First-principles data

Formula; Symmetry; System; Functional; Remark; Result
cubic BaTiO3; Pm-3m; -2.4% biaxial strain in the (001) plane; PET-MAD-S 1.6 (machine-learned potential); -; "energy relative to the unstrained cell 16.51 meV/atom; mean in-plane stress, positive in tension -9.022 GPa"
LN-type ZnSnO3; -; +0.75% biaxial strain in the (11-20) plane; BEEF-vdW; -; "energy relative to the unstrained cell 0.934 meV/atom; mean in-plane stress, positive in tension 1.914 GPa"
Ti3Nb2Ru3; Cmmm; +4.5% shear strain between [010] and [100]; PET-MAD-S 1.6 (machine-learned potential); -; "energy relative to the unstrained cell 6.317 meV/atom; shear stress 2.869 GPa"
Cd3Hg2S5; Imm2; +1.5% biaxial strain in the (001) plane, other dimensions held; CHGNet 0.3.0+D3(BJ) (machine-learned potential); -; "energy relative to the unstrained cell 4.299 meV/atom; mean in-plane stress, positive in tension 1.752 GPa"
Pb5SnS3Te3; P3m1; +2.4% uniaxial strain along [0001], other dimensions held; PBEsol; -; "energy relative to the unstrained cell 3.315 meV/atom; uniaxial stress, positive in tension 1.601 GPa"
argyrodite Li6PO5Br; -; +1% biaxial strain in the (001) plane; r2SCAN; -; "energy relative to the unstrained cell 0.627 meV/atom; mean in-plane stress, positive in tension 1.171 GPa"
In4AlN4As; R3m; -1.2% uniaxial strain along [0001]; r2SCAN; doubtful; energy relative to the unstrained cell 1.650 meV/atom
Pb5S2SeTe2; I4mm; +3% biaxial strain in the (110) plane; PBEsol; -; "energy relative to the unstrained cell 14.36 meV/atom; mean in-plane stress, positive in tension 2.393 GPa"
Zn5HgSe3Te3; P3m1; +6.75% shear strain between [11-20] and [1-100]; PBEsol; -; "energy relative to the unstrained cell 8.076 meV/atom; shear stress 1.461 GPa"
SiC2N4; Pn-3m; +3.6% biaxial strain in the (111) plane, other dimensions held; SevenNet-0 (machine-learned potential); -; "energy relative to the unstrained cell 31.21 meV/atom; mean in-plane stress, positive in tension 6.361 GPa"
chalcopyrite ZnGeAs2; I-42d; +2.4% uniaxial strain along [100], other dimensions held; MACE-MPA-0 (machine-learned potential); -; "energy relative to the unstrained cell 3.627 meV/atom; uniaxial stress, positive in tension 2.023 GPa"
zinc-blende GaN; -; -1.6% uniaxial strain along [110]; PET-OMat-S+D3(BJ) (machine-learned potential); -; "energy relative to the unstrained cell 2.551 meV/atom; uniaxial stress, positive in tension -4.567 GPa"
Nb4O5; P42/nmc; -0.8% biaxial strain in the (110) plane; PET-OMat-S (machine-learned potential); -; "energy relative to the unstrained cell 1.909 meV/atom; mean in-plane stress, positive in tension -2.895 GPa"
HfZr2Rh3; Immm; -0.5% biaxial strain in the (001) plane; SevenNet-0 (machine-learned potential); -; "energy relative to the unstrained cell 0.381 meV/atom; mean in-plane stress, positive in tension -0.630 GPa"
ramsdellite-type TiO2; -; +2.4% uniaxial strain along [001]; PBEsol; -; "energy relative to the unstrained cell 1.421 meV/atom; uniaxial stress, positive in tension 1.704 GPa"
LiAgCrO4; I-4; +2.4% uniaxial strain along [001]; revTPSS; -; "energy relative to the unstrained cell 0.568 meV/atom; uniaxial stress, positive in tension 0.538 GPa"